HSE06-D3(BJ)//r2SCAN+rVV10 predicts that the reaction Si-H* + Ta(NMe2)5 → Si-Ta(NMe2)4* + HNMe2 (ligand exchange on a hydrogen-ended surface) on Si(111):H (one H per top-layer Si) (1.15 nm² surface cell) (remark: not checked against measurements) has an adsorption energy before reaction (negative if bound) of -0.76 eV, a reaction energy (from the separated reactants to the separated products) of 0.19 eV, a reaction energy (from the separated reactants to the separated products, at the best site found) of 0.12 eV, a reaction energy (from the separated reactants to the adsorbed products, before desorption) of -0.30 eV and a desorption energy of the gaseous product of 0.48 eV.